Simulation summary

At the DD-RSH-CAM with spin-orbit coupling level, olivine-type Mg2SnSe4 shows a calculated bandgap difference (lowest direct − fundamental, DD-RSH-CAM) of 0.00 eV.
According to DD-RSH-CAM, tetragonal SiS2 (space group I-42d) has a calculated bandgap difference (lowest direct − fundamental, DD-RSH-CAM) of 0.14 eV.
According to DD-RSH-CAM with spin-orbit coupling, KNb3O8 (space group P21/m) has a calculated bandgap difference (lowest direct − fundamental, DD-RSH-CAM) of 0.07 eV.
According to DD-RSH-CAM with spin-orbit coupling, Bi3InS6 (space group R3m) has a calculated bandgap difference (lowest direct − fundamental, DD-RSH-CAM) of 0.00 eV.
At the DD-RSH-CAM with spin-orbit coupling level, Cd2Si(P2O7)2 (space group C2/c) shows a calculated bandgap difference (lowest direct − fundamental, DD-RSH-CAM) of 0.07 eV.
At the DD-RSH-CAM with spin-orbit coupling level, Cs2HfF6 (space group P-3m1) shows a calculated bandgap difference (lowest direct − fundamental, DD-RSH-CAM) of 0.00 eV.
According to DD-RSH-CAM with spin-orbit coupling, cubic Lu2O3 has a calculated bandgap difference (lowest direct − fundamental, DD-RSH-CAM) of 0.00 eV.
According to DD-RSH-CAM with spin-orbit coupling, Na2CdS2 (space group P3m1) has a calculated bandgap difference (lowest direct − fundamental, DD-RSH-CAM) of 0.00 eV.
At the DD-RSH-CAM with spin-orbit coupling level, In6MoO12 (space group R-3) shows a calculated bandgap difference (lowest direct − fundamental, DD-RSH-CAM) of 0.03 eV.
According to DD-RSH-CAM, K2SO3 (space group P-3m1) has a calculated bandgap difference (lowest direct − fundamental, DD-RSH-CAM) of 0.13 eV.
According to DD-RSH-CAM with spin-orbit coupling, ZnAlSbTe (space group R3m) has a calculated bandgap difference (lowest direct − fundamental, DD-RSH-CAM) of 0.03 eV.
At the DD-RSH-CAM with spin-orbit coupling level, HgZnTe2 (space group P-4m2) shows a calculated bandgap difference (lowest direct − fundamental, DD-RSH-CAM) of 0.00 eV.
At the DD-RSH-CAM with spin-orbit coupling level, Tl6MgCl8 (space group Fm-3m) shows a calculated bandgap difference (lowest direct − fundamental, DD-RSH-CAM) of 0.00 eV.
At the DD-RSH-CAM with spin-orbit coupling level, Hf2TiO6 (space group P4_2/mnm) shows a calculated bandgap difference (lowest direct − fundamental, DD-RSH-CAM) of 0.04 eV.
According to DD-RSH-CAM with spin-orbit coupling, Ba2Y2O5 (space group C2/m) has a calculated bandgap difference (lowest direct − fundamental, DD-RSH-CAM) of 0.18 eV.
According to DD-RSH-CAM with spin-orbit coupling, BiTa3O9 (space group Pnma) has a calculated bandgap difference (lowest direct − fundamental, DD-RSH-CAM) of 0.00 eV.
At the DD-RSH-CAM with spin-orbit coupling level, Cs2CdTe2 (space group Ibam) shows a calculated bandgap difference (lowest direct − fundamental, DD-RSH-CAM) of 0.01 eV.
At the DD-RSH-CAM with spin-orbit coupling level, Nb2Pd3Se8 (space group Pbam) shows a calculated bandgap difference (lowest direct − fundamental, DD-RSH-CAM) of 0.08 eV.
According to DD-RSH-CAM with spin-orbit coupling, Rb2HfF6 (space group P-3m1) has a calculated bandgap difference (lowest direct − fundamental, DD-RSH-CAM) of 0.00 eV.
At the DD-RSH-CAM with spin-orbit coupling level, Y2O2Te (space group I4/mmm) shows a calculated bandgap difference (lowest direct − fundamental, DD-RSH-CAM) of 1.14 eV.
According to DD-RSH-CAM with spin-orbit coupling, Bi3NbO7 (space group C222_1) has a calculated bandgap difference (lowest direct − fundamental, DD-RSH-CAM) of 0.15 eV.
At the DD-RSH-CAM with spin-orbit coupling level, Ba2SiTe4 (space group P21/m) shows a calculated bandgap difference (lowest direct − fundamental, DD-RSH-CAM) of 0.06 eV.
According to DD-RSH-CAM with spin-orbit coupling, MgTa2N4 (space group Cmcm) has a calculated bandgap difference (lowest direct − fundamental, DD-RSH-CAM) of 0.55 eV.
According to DD-RSH-CAM with spin-orbit coupling, SnGe4O9 (space group C2) has a calculated bandgap difference (lowest direct − fundamental, DD-RSH-CAM) of 0.05 eV.